PdAu₂In₃ (space group R3m), at 8 GPa | PBE | volume 21.1 Å³/atom